First-principles data

At the DFT-r2SCAN level, La3Co7Pt2 in R-3m, no. 166 shows a V_zz at the Pt nucleus of -18.7 ×10²¹ V/m² and an EFG asymmetry parameter η at the Pt site of 0.00. At the DFT-r2SCAN level, UAuGa in P63/mmc, no. 194 shows a V_zz at the Au nucleus of 2.92 ×10²¹ V/m², an EFG asymmetry parameter η at the Au site of 0.17, a magnitude of the Au quadrupole coupling constant of 38.6 MHz and a highest NQR transition frequency for Au of 19.4 MHz. According to r²SCAN+SOC, holes in MoTe2 in P21/m (remark: The undoped crystal's own electrons and holes change the coefficient by 10 μV/K or more up to 10²⁰ per cm³ at 300 K, up to 10²¹ at 600 K and up to 10²¹ at 900 K, and the second set's often at heavier doping and lower temperature too. Those values, of which some even have their sign reversed, hang on the overlap, and on giving electrons and holes the same relaxation time. r2SCAN can close a real gap) has a Seebeck coefficient at 600 K and a carrier concentration of 1e+20 cm⁻³ of 4 uV/K. At the DFT-r2SCAN level, 193Ir Mössbauer spectroscopy of Ti6IrC4 in Cmcm, no. 63 shows an Ir quadrupole splitting of -3.79 mm/s, a V_zz at the Ir nucleus of -24.6 ×10²¹ V/m² and an EFG asymmetry parameter η at the Ir site of 0.01. At the DFT-r2SCAN level, the 197Au Mössbauer spectrum of IrAuZn2 in I4/mmm shows an Au quadrupole splitting of 2.45 mm/s, a V_zz at the Au nucleus of 23.1 ×10²¹ V/m² and an EFG asymmetry parameter η at the Au site of 0.00. According to DFT-r2SCAN, Co2RhPt in P4/mmm (remark: metallic, and in good metals electrons carry most of the heat) has a K/G of 2.14, a v_t of 2.83 km s⁻¹, an average speed of sound of 3.16 km s⁻¹, a θ_D of 399 K and a κ_L,min of 1.1 W m-1 K-1. According to DFT-HSE06, hole-type charge carriers in PrPt2 in Fd-3m, no. 227 has a largest ratio of power factor to scattering time at 300 K of 5.0 ×10¹⁰ W/(m K² s), a largest ratio of power factor to scattering time at 600 K of 14 ×10¹⁰ W/(m K² s) and a largest ratio of power factor to scattering time at 900 K of 24 ×10¹⁰ W/(m K² s). At the r²SCAN with HSE06 band edges level, W on V's site in BaV8O21 in P-1 (site 2i at 0.46 0.18 0.08, in the growth that favours it most) (remark: further charges may be stable) shows a defect formation energy at the valence band maximum (q = +1) of -2.10 eV and a defect formation energy at the valence band maximum (q = 0) of 0.21 eV. At the DFT-r2SCAN level, MoMnSb in F-43m, no. 216 (remark: The state that began with all its spins parallel has lost its moments, and lies 5.6 meV per spin above this order in r2SCAN, which is far less than parallel spins do in the model. So its spins don't follow the model, and none of these values can be relied on) shows a mean spins by Hirshfeld partitioning (Mn) of 0.92 μB. According to r²SCAN+rVV10 with HSE06 band edges, a film of tetragonal BiOBr(001) on tetragonal MgF2(110) (remark: this method missed its lab check) has a conduction-band offset (film minus the substrate) of -3.61 eV. According to r²SCAN+U+rVV10, Rb3Ag2CuCl8 in C2/m has a formation energy of -1.3 eV per atom. At the HSE06+SOC level, hole-type charge carriers in LiMg2RuH7 in P63/mmc, no. 194 (remark: The holes are so heavy that they may hop rather than move in bands, which the calculation assumes) shows a largest ratio of power factor to scattering time at 300 K of 12 ×10¹⁰ W/(m K² s), a largest ratio of power factor to scattering time at 600 K of 15 ×10¹⁰ W/(m K² s) and a largest ratio of power factor to scattering time at 900 K of 15 ×10¹⁰ W/(m K² s).